Simulation summary

Mg₂PdAl [P4/mmm, tetragonal], -3.6% strain along the [100] axis, no transverse cell relaxation; MACE-MPA-0 (machine-learned potential); strain-induced change in total energy: 6.643 meV per atom; uniaxial stress (tension positive): -3.508 GPa
LuI₃O₉ [P2₁/c, monoclinic], at the lattice parameters of EuI₃O₉; CHGNet 0.3.0 (machine-learned potential); B_0: 17 GPa